| crystal | space group | system | method | remark | result |
|---|---|---|---|---|---|
| Ta<sub>6</sub>AgPd<sub>3</sub> | Amm2, No. 38 | - | HSEsol+SOC | doubtful | density of electronic states g(E) within roughly 0.2 eV on either side of the Fermi level 0.458 states/eV per atom |
| KSr<sub>2</sub>O<sub>6</sub>I | R-3, No. 148 | +1.5% biaxial strain in the (11-20) plane, other dimensions held | DFT-LDA | - | strain energy 3.141 meV atom⁻¹; direction-averaged in-plane stress σ<sub>ip</sub> (positive for tension) 2.163 GPa |
| AlNbO<sub>4</sub> (aluminum niobate) | F-43m, No. 216 | - | DFT (PBEsol) | - | minimum optical phonon frequency ω<sub>min</sub> at the Γ point (imaginary modes negative) 50.80 cm^-1; mean electronic dielectric constant ε<sub>∞</sub> 2.318; static refractive index n(0) averaged over directions 1.523; linear birefringence (e-ray index minus o-ray index) 0.000 |
| NbPO5 | P4/nmm | -0.8% biaxial strain in the (100) plane | SevenNet-0+D3(BJ) (machine-learned potential) | without LO-TO splitting | maximum zone-center phonon frequency (no LO-TO splitting) 1119 cm^-1 |
| Ba<sub>4</sub>Ge<sub>2</sub>SeS<sub>7</sub> | P1, No. 1 | - | DFT (PBEsol) | - | ω<sub>max</sub>(Γ) of the simulation cell 395.5 cm^-1 |
| SrTaN<sub>2</sub> | R-3m, No. 166 | - | hybrid DFT (HSE06) | - | calculated energy gap 0.0 eV |
| ZnHfS<sub>3</sub> | R-3c, No. 167 | - | hybrid DFT (HSE06) | - | directional harmonic mean hole mass ⟨1/m<sub>h</sub>*⟩⁻¹ 0.396 m0; modulus of rigidity (Hill average) 41.23 GPa; Hill Young's modulus E<sub>H</sub> 107.9 GPa; ω<sub>max</sub>(Γ) of the simulation cell 396.4 cm^-1; ν (Hill average) 0.309; longitudinal sound velocity v<sub>l</sub> (polycrystalline) 5.264 km/s |
| InGa5P3Sb3 | P3m1 | - | WC | doubtful: it includes the strain energy of another functional's geometry | heat of formation -0.1 eV per atom |
| RuTiAl | I4mm | +6.75% shear strain between [110] and [001] | DFT (r2SCAN) | - | magnetization M 0.3 μ_B/atom |
| Mg2ZnO3 | P42/mmc | - | DFT (r2SCAN) | - | a-axis length 5.569 angstrom; lattice parameter c 5.590 angstrom; ρ 3.103 g/cm^3; mean nearest-neighbour distance 1.969 angstrom |
| ordered Si<sub>0.5</sub>Ge<sub>0.25</sub>Sn<sub>0.25</sub> | P3m1, No. 156 | -1% biaxial strain in the (10-10) plane | DFT (PBEsol) | doubtful: the average over energy may be far from the value at the Fermi level itself, and can even change the other way | density of electronic states g(E) within roughly 0.2 eV on either side of the Fermi level 0.142 states/eV per atom |
| Y<sub>2</sub>In | P6<sub>3</sub>/mmc, No. 194 | +1.2% uniaxial strain along [1-100] | hybrid DFT (HSE06) | - | minimum optical phonon frequency ω<sub>min</sub> at the Γ point (imaginary modes negative) 66.98 cm^-1 |
| PdAl | R-3m, No. 166 | - | DFT (r2SCAN) | - | bulk modulus K 172 GPa |
| Nb2Ga5Pd | C222 | - | DFT (PBEsol) | - | heat of formation -0.4 eV per atom |
| Li<sub>2</sub>SiF<sub>6</sub> (lithium hexafluorosilicate) | P-31m, No. 162 | - | vdW-DF2 | - | bulk modulus K 70 GPa |
| Ag2GeSn | P4/mmm | - | DFT (r2SCAN) | doubtful | mean magnitude of the group velocity on the Fermi surface 10.70 10⁵ m/s |